{"formula": "Pd3InPbSe2", "sg": "No. 166", "xc": "r2SCAN", "magnetic moment per atom [Bohr magnetons per atom]": 0.00}
{"formula": "Ru3Rh3Ge8", "sg": "I-4", "xc": "r2SCAN", "√⟨v_F²⟩ [10⁵ m/s]": 2.24}
{"formula": "ordered GaSe0.5S0.5", "sg": "No. 186", "xc": "r2SCAN, averaged at 300 K", "average hole effective mass [mₑ]": 0.45}
{"formula": "MgPd5Se", "sg": "No. 123", "xc": "r2SCAN", "magnetic moment per atom [Bohr magnetons per atom]": 0.00}
{"formula": "K2BeSnSb2", "sg": "No. 160", "xc": "r2SCAN", "volumetric mass density [g/cc]": 3.88, "energy above the lowest-energy combination of other phases [meV/atom]": 19, "cohesive energy (E_coh) [eV/atom]": 2.70}
{"formula": "LiTc3Pd2", "sg": "No. 187", "xc": "anisotropic Eliashberg theory in PBEsol", "superconducting critical temperature T_c (anisotropic Migdal–Eliashberg) [K]": 10.6}
{"formula": "Zr2TiZn", "sg": "No. 123", "case": "no spin", "xc": "r2SCAN", "volumetric mass density [g/cc]": 6.28, "density of states at the Fermi energy [per eV per atom]": 1.227}
{"formula": "ScZr3Ni2", "sg": "No. 26", "xc": "r2SCAN", "integrated solar absorptance A_sol of an optically flat surface [%]": 45, "negative of the ratio of the real to the imaginary part of the permittivity at 633 nm": 0.00, "optical reflectance for 633 nm light [%]": 51, "visible light transmittance of a film 10 nm thick [%]": 25, "polarised reflectance contrast ΔR at 633 nm [points]": 11, "imaginary part of the interband dielectric function averaged over 800–2500 nm": 36.9}
{"formula": "LuTi2O5Cl", "sg": "No. 8", "xc": "HSE06", "computed E_gap [eV]": 4.58}
{"formula": "BaAg2Se2", "sg": "No. 164", "xc": "r2SCAN+rVV10", "magnetic moment per atom [Bohr magnetons per atom]": 0.00}
{"formula": "ScPdH", "sg": "No. 123", "xc": "r2SCAN", "formation enthalpy [eV/atom]": -0.66}
{"formula": "CaAl2Te4", "sg": "No. 82", "xc": "r2SCAN", "pressure dependence of the mean index of refraction d⟨n⟩/dP [10⁻³ per GPa]": 101.05, "highest AO figure of merit for longitudinal acoustic waves [10⁻¹⁵ s³/kg]": 372.46, "highest value of the Brillouin figure n⁷p²/(ρv) [10⁻⁹ m² s/kg]": 3386.7}
{"formula": "TlReO4", "sg": "No. 81", "xc": "r2SCAN", "magnetic moment per atom [Bohr magnetons per atom]": 0.00}
{"formula": "selenospinel CuRh2Se4", "xc": "r2SCAN", "volume [Å^3/atom]": 19.5}
{"formula": "Cs2GeCl4", "sg": "No. 63", "case": "no spin", "xc": "r2SCAN+rVV10", "volume [Å^3/atom]": 33.9}
{"formula": "Bi2ZrO4Cl2", "sg": "P4/mmm", "xc": "r2SCAN+rVV10", "volume [Å^3/atom]": 18.0}
{"formula": "Th2N2Te", "sg": "No. 139", "xc": "r2SCAN+rVV10", "low-frequency dielectric constant": 29.5}
{"formula": "MgSnN2", "sg": "No. 33", "xc": "r2SCAN, averaged at 300 K", "average hole effective mass [mₑ]": 1.12}
{"formula": "Li2PtGa", "sg": "No. 216", "xc": "r2SCAN, from the optical spectrum", "Drude plasma frequency [eV]": 7.56}
{"formula": "MoO3·H2O", "sg": "No. 36", "case": "no spin", "xc": "r2SCAN+rVV10", "volume [Å^3/atom]": 11.0}
{"formula": "ZnAl", "sg": "R-3m", "xc": "r2SCAN, from the optical spectrum", "Drude plasma frequency [eV]": 8.76}
{"formula": "PdTe", "sg": "No. 160", "xc": "phonons alone in r2SCAN, at 300 K", "mean free path of conduction electrons at 300 K with the r2SCAN meta-GGA [nm]": 6.6}
{"formula": "ScO(OH)", "sg": "No. 160", "xc": "r2SCAN+rVV10", "computed E_gap [eV]": 5.29}
{"formula": "KBO2", "sg": "R-3c", "xc": "HSE06", "computed minimum direct energy gap [eV]": 5.98}